At the rev-vdW-DF2 level, SiHCl₃ on NiSi(111) (Ni/Si termination) precovered by 1-dimethylamino-2-propoxide at 1.9 per nm² (1.54 nm² cell, dmap: 1-dimethylamino-2-propoxide) (remark: this method missed its lab check on clean surfaces; the layer has a lower arrangement that the search missed; the clean surface's cell may differ in width) shows a change in adsorption energy from the clean surface (positive if weaker) of 0.01 eV.